Calculated properties

* BaMg7Ag5 (Imm2): r2SCAN meta-GGA field gradient Vzz (Ba) 3.29 ×10²¹ V/m², field gradient's asymmetry (Ba) 0.59, quadrupole coupling size (Ba) 18.8 MHz, highest NQR line (Ba) 9.90 MHz
* Ga7La2Pt (P-4m2): r2SCAN meta-GGA field gradient Vzz (La) -3.40 ×10²¹ V/m², field gradient's asymmetry (La) 0.02, quadrupole coupling size (La) 17.0 MHz, highest NQR line (La) 3.63 MHz
* AgBr8Li2U (P-1): r2SCAN+U field gradient Vzz (Li) 0.086 ×10²¹ V/m², field gradient's asymmetry (Li) 0.67, quadrupole coupling size (Li) 0.083 MHz, highest NQR line (Li) 0.045 MHz, field gradient Vzz (Ag) -12.3 ×10²¹ V/m², field gradient's asymmetry (Ag) 0.41
* MgPd12Ti6 (R-3): r2SCAN meta-GGA field gradient Vzz (Mg) 0.40 ×10²¹ V/m², field gradient's asymmetry (Mg) 0.00, quadrupole coupling size (Mg) 1.94 MHz, highest NQR line (Mg) 0.583 MHz, field gradient Vzz (Ti) -0.44 ×10²¹ V/m², field gradient's asymmetry (Ti) 0.86
* Pd6Ga2Sb (P-62m): r2SCAN meta-GGA field gradient Vzz (Ga) 7.85 ×10²¹ V/m², field gradient's asymmetry (Ga) 0.00, quadrupole coupling size (Ga) 32.5 MHz, highest NQR line (Ga) 16.2 MHz, field gradient Vzz (Sb) 10.8 ×10²¹ V/m², field gradient's asymmetry (Sb) 0.00
* Al3La2Rh2 (C2/m): r2SCAN meta-GGA field gradient Vzz (La) -14.9 ×10²¹ V/m², field gradient's asymmetry (La) 0.66, quadrupole coupling size (La) 74.1 MHz, highest NQR line (La) 15.2 MHz, field gradient Vzz (Rh) 12.0 ×10²¹ V/m², field gradient's asymmetry (Rh) 0.32
* Ge2Na3PaSe6 (C2/m): r2SCAN+rVV10 field gradient Vzz (Pa) 14.2 ×10²¹ V/m², field gradient's asymmetry (Pa) 0.02, field gradient Vzz (Ge) -1.04 ×10²¹ V/m², field gradient's asymmetry (Ge) 0.02, quadrupole coupling size (Ge) 4.91 MHz, highest NQR line (Ge) 0.818 MHz
* AlGa9Zn2 (P4/mmm): r2SCAN meta-GGA field gradient Vzz (Zn) -3.21 ×10²¹ V/m², field gradient's asymmetry (Zn) 0.00, quadrupole coupling size (Zn) 9.47 MHz, highest NQR line (Zn) 2.84 MHz, field gradient Vzz (Al) -1.12 ×10²¹ V/m², field gradient's asymmetry (Al) 0.00
* La2Ta3Si4 (P21/c): r2SCAN meta-GGA field gradient Vzz (La) 14.4 ×10²¹ V/m², field gradient's asymmetry (La) 0.48, quadrupole coupling size (La) 71.5 MHz, highest NQR line (La) 15.0 MHz
* As3C3Mo2Nb4 (C2/c): r2SCAN meta-GGA field gradient Vzz (Mo) -0.81 ×10²¹ V/m², field gradient's asymmetry (Mo) 0.27, quadrupole coupling size (Mo) 0.431 MHz, highest NQR line (Mo) 0.128 MHz
* YAgZn3 (Cmcm): r2SCAN meta-GGA field gradient Vzz (Y) -3.04 ×10²¹ V/m², field gradient's asymmetry (Y) 0.38, field gradient Vzz (Ag) 4.18 ×10²¹ V/m², field gradient's asymmetry (Ag) 0.05
* Co5YZr4 (P4/mmm): r2SCAN meta-GGA field gradient Vzz (Y) -5.71 ×10²¹ V/m², field gradient's asymmetry (Y) 0.00